Calculated properties

Mn on Si's site in TiSi (space group Pnma) (rich limits set by the pure elements or spontaneous vacancies, ignoring other compounds) was studied in optB86b-vdW on r2SCAN geometries (remark: not checked against measurements), where its Mn impurity formation energy in the Ti-rich limit, referenced to bulk Mn equals 0.37 eV and its Mn impurity formation energy in the Si-rich limit, referenced to bulk Mn equals 1.91 eV.
The reaction O-Pd(acac)* + HCOOH → O-Pd(O2CH)* + Hacac (co-reactant's ligand exchange; following O-H* + Pd(acac)2 → O-Pd(acac)* + Hacac; the grafted Pd is bonded to one O and one OH of the surface) on hydroxylated α-cristobalite SiO<sub>2</sub>(101) (single silanols, 4.9 OH/nm²) (cell area 1.63 nm²) was studied in HSE06-D3(BJ)//r2SCAN+rVV10 (remark: not checked against measurements; other bonds change too), where its reaction energy from separated reactants to separated products equals 1.08 eV and its desorption energy of the gaseous byproduct equals 0.57 eV.
one Si atom on free-standing graphene with a four-atom hole (one C and its three neighbours) was studied in r2SCAN+rVV10 (remark: r2SCAN+rVV10 missed the one such barrier measured; bonds of the sheet break open; only between two bound sites, not for getting free; leaving the opening costs more), where its barrier to cross the sheet from the site where it first adsorbs equals 0.72 eV.
the reaction [TiF(H<sub>2</sub>O)<sub>5</sub>]²⁺ ⇌ [TiF(OH)(H<sub>2</sub>O)<sub>4</sub>]⁺ + H⁺ in aqueous solution was studied in ωB97M-V/C-PCM//B3LYP-D4 with no outer waters and a literature proton hydration energy (remark: the same calculation in ωB97M-V/SMD missed its lab check), where its pK_a at 25 °C equals -5.8.
Substitutional Li on the Zn site paired with substitutional S on the O site (LiZn–SO) in wurtzite ZnO (charge 0, spin 1/2, about Cs symmetry, nucleus: O with 1 Li at 1.87 Å and 3 Zn at 1.94 to 1.95 Å, 3.19 Å from the atom with the most spin, mean of 2 alike) was studied in r2SCAN on HSE06 geometries (remark: this charge is never the stable one; in a test radical the isotropic part was over 25% off the all-electron value), where its ¹⁷O A<sub>iso</sub> equals -10.6 MHz and its A<sub>dip</sub>(¹⁷O) (A∥ = A<sub>iso</sub> + 2A_dip) equals -9.20 MHz.
Substitutional Ir on the Ti site (IrTi) in rutile TiO<sub>2</sub> (charge +1, spin 1, about D2h symmetry, nucleus: Ti with 6 O at 1.88 to 2.05 Å, 3.61 Å from the atom with the most spin, mean of 4 alike) was studied in PBEsol on HSE06 geometries (remark: hardly checked against measurements for such a metal), where its isotropic part of the ⁴⁷Ti hyperfine tensor equals -0.02 MHz and its A<sub>dip</sub>(⁴⁷Ti) (A∥ = A<sub>iso</sub> + 2A_dip) equals -0.35 MHz.
Within rev-vdW-DF2, the reaction NiCp(NO)* → Ni(Cp)* + NO* on Al/Ni-terminated NiAl(110) precovered with 6.4 CH3 per nm² (supercell area of 0.94 nm²) (remark: the saddle has no imaginary mode on a rigid slab) is found to have a d(Ni–N) at the transition state for the bond being cleaved of 2.74 Å, a net Bader charge on the adsorbate in the activated complex of -1.99 e and a ΔZPE‡ (forward) of -0.03 eV.
Within transition-state theory with Eckart tunneling on r2SCAN-D4//ωB97X-D3(BJ), the reaction of BBr(NH<sub>2</sub>)<sub>2</sub> with NH<sub>3</sub> to form B(NH<sub>2</sub>)<sub>3</sub> and HBr in the gas phase (remark: the same calculation in ωB97M-V missed its lab check on rates) is found to have a decadic logarithm of the reaction rate constant in cm³ per molecule per second at 100 °C in the high-pressure limit of -15.6, a decadic logarithm of the reaction rate constant in cm³ per molecule per second at 200 °C in the high-pressure limit of -15.1, a decadic logarithm of the reaction rate constant in cm³ per molecule per second at 300 °C in the high-pressure limit of -14.8 and a decadic logarithm of the reaction rate constant in cm³ per molecule per second at 400 °C in the high-pressure limit of -14.6.